DFT results

A C atom (in C11H13Hf; bonded to 3 H and Hf) of the adsorbed product of the step O-H* + HfCp2Me2 → O-Hf(C5H5)2Me* + CH4 on α-cristobalite SiO₂(101) with 4.9 Q³ silanols/nm² (coverage 0.61 per nm²) was studied in r2SCAN ΔSCF on r2SCAN+rVV10 geometries (remark: not checked against measurements; the product may have lower forms), where its core-level C 1s binding-energy shift (relative to C bonded to 3 H and Hf in gaseous HfCp2Me2) equals 0.41 eV, its initial-state part of the C 1s shift (relative to C bonded to 3 H and Hf in gaseous HfCp2Me2) equals 1.06 eV and its final-state (screening) part of the C 1s shift (relative to C bonded to 3 H and Hf in gaseous HfCp2Me2) equals -0.65 eV.